DFT results

| compound | symmetry | functional | remark | formation energy per atom [eV/atom] |
|---|---|---|---|---|
| Zn$_4$HfSn$_3$O$_{12}$ | P$\bar{1}$, no. 2 | LAK | doubtful: it includes the strain energy of another functional's geometry | -2.14 |